{"formula": "isolated Ag adatom on Mo(110) under 3% biaxial tensile strain", "xc": "r2SCAN+rVV10", "d_min(adatom–Mo) at the lowest-energy adsorption site [angstrom]": 2.73, "vertical distance above the outermost atom of the clean surface, at the minimum-energy site [angstrom]": 2.14, "QTAIM (Bader) charge at the minimum-energy site [e]": -0.28, "Hirshfeld spin moment (absolute value) of the adsorbed atom at its global-minimum adsorption site [Bohr magnetons]": 0.00}